DFT results

| Formula | Space group | System | Theory | Remark | Result | measured |
|---|---|---|---|---|---|---|
| NiGe2O5 | P-1, no. 2 | - | r²SCAN+U | - | maximum atomic magnetic moment μ_max 1.69 μB; spontaneous magnetization 0.00 T; energy by which FM order is favored over the best competing order -2 meV per magnetic atom | - |
| CaBiO(PO4) | P-1, no. 2 | reaction: cathode_Li | the RPA on a reaction (on r²SCAN's orbitals) | - | average potential for lithium uptake down to 1.5 V in the random phase approximation 2.43 V | - |
| Be7B2C3(20-21) surface | P63mc, no. 186 | - | r2SCAN meta-GGA | may be polar | E_surf 1.90 J/m2 | - |
| BaFe2O4 | R-3m, no. 166 | - | r²SCAN+U | - | net spin moment 0.36 Bohr magnetons per atom | - |
| NaAuHfO3 | P21/m, no. 11 | - | r2SCAN meta-GGA | - | density 8.52 g/cm3; signed distance to the hull of all other phases (positive above) 82 meV/atom; cohesive energy E_c 5.57 eV atom⁻¹ | - |
| ZnCo2MnO4 | Pm, no. 6 | - | r²SCAN+U | - | atomic volume 12.2 Å^3/atom | - |
| BeZnP2 | Pca21 | - | HSE06 hybrid DFT | - | computed band gap 1.37 eV | - |
| Mo2O5 | P-1, no. 2 | - | HSE06 hybrid DFT | - | maximum atomic magnetic moment μ_max 1.32 μB; spontaneous magnetization 0.00 T; energy by which FM order is favored over the best competing order -32 meV per magnetic atom | - |
| CaMgO2 | P21/c | - | r2SCAN meta-GGA | - | E_f -3.02 eV atom⁻¹ | - |
| AuVCl6 | P21/c | - | r²SCAN+U+rVV10 | - | atomic volume 25.1 Å^3/atom | - |
| Pb2PoS | R-3m | - | r²SCAN+rVV10 | - | bulk elastic modulus 49 GPa | - |
| Ga2SiTe | I-42d, no. 122 | - | r²SCAN+rVV10 | - | computed band gap 1.04 eV | - |
| MgFe3O4 | P2/m, no. 10 | - | r²SCAN+U | - | atomic volume 10.0 Å^3/atom | - |
| Co7H(0001) surface | R-3m, no. 166 | another cut | r2SCAN meta-GGA | - | E_surf 1.24 J/m2 | - |
| Cu3FeGaRh3O9 | P3m1 | - | r²SCAN+U | - | bulk elastic modulus 190 GPa | - |
| MgB4O7 | Pmn21, no. 31 | - | r²SCAN+rVV10 | - | density 3.06 g/cm3; signed distance to the hull of all other phases (positive above) 113 meV/atom; cohesive energy E_c 6.53 eV atom⁻¹ | - |
| Ca2CrH6(111) surface | Fm-3m, no. 225 | - | r2SCAN meta-GGA | - | E_surf 0.52 J/m2 | - |
| K2SnO3 | Pnma, no. 62 | gap: HSE06, wavelength: 589, thickness: 500 | r²SCAN with independent particles and HSE06's gap, at 589 nm | - | refractive index at 589 nm (for photon energies below the direct gap) 1.74; double refraction at 589 nm (if that is longer than the direct-gap wavelength) 0.039 | - |
| NaPdZn | Imma, no. 74 | - | r2SCAN meta-GGA | - | E_f -0.34 eV atom⁻¹ | - |
| Sr2YMnO5 | C2/m, no. 12 | - | r²SCAN+U | - | density 5.19 g/cm3; signed distance to the hull of all other phases (positive above) 39 meV/atom | - |
| OsSbTe | P21, no. 4 | - | r²SCAN+rVV10 | - | bulk elastic modulus 135 GPa | - |
| BeSiN2(13-41) surface | R32, no. 155 | - | r2SCAN meta-GGA | may be polar | E_surf 1.83 J/m2 | - |
| Sn6Ge | P21, no. 4 | - | r2SCAN meta-GGA | - | atomic volume 33.4 Å^3/atom | - |
| BiPa2S6 | P-1, no. 2 | - | HSE06 hybrid DFT | - | computed smallest direct gap 0.80 eV | - |
| Ca2CuNiN2 | P42/mnm, no. 136 | - | r2SCAN meta-GGA | - | atomic volume 14.9 Å^3/atom | - |
| GeSeS | Cc | - | r²SCAN+rVV10 | - | density 3.73 g/cm3; signed distance to the hull of all other phases (positive above) 12 meV/atom; cohesive energy E_c 3.62 eV atom⁻¹ | GeSeS (α): density 4 g/cm³ |
| Fe2CoBe7Al2 | R-3m, no. 166 | - | r2SCAN meta-GGA | - | net spin moment 0.33 Bohr magnetons per atom | - |
| TaFe2As3 | Pmn21 | - | r²SCAN+rVV10 | - | atomic volume 15.1 Å^3/atom | - |
| rhombohedral Al4C3 | R-3m | - | HSE06 hybrid DFT | - | computed band gap 2.16 eV | band gap 2.0 eV (approximate value) |
| SeO | Ama2, no. 40 | - | r²SCAN+rVV10 | - | E_f -0.18 eV atom⁻¹ | - |
| NaTi2Se3(10-10) surface | P63/mmc, no. 194 | - | r2SCAN meta-GGA | - | E_surf 0.60 J/m2 | - |
| KMnGa3 | Pm-3m, no. 221 | - | r2SCAN meta-GGA | - | net spin moment 0.19 Bohr magnetons per atom | - |